Calculated properties

amorphous HfF4, ligand transfer F* + SiCl4 → Cl* + SiFCl3, which hands Cl to a top Hf atom (originally bonded to 6 F), 1.39 nm² cell | r2SCAN+rVV10 (remark: one site of one small amorphous model) | r(Cl-Hf) at the TS, bond formed: 2.53 Å | r(Si-F) at the TS, bond formed: 1.85 Å | r(Si-Cl) at the TS, bond broken: 2.37 Å | r(F-Hf) at the TS, bond broken: 2.09 Å | minimum possible magnitude of the TS imaginary frequency: 49 cm⁻¹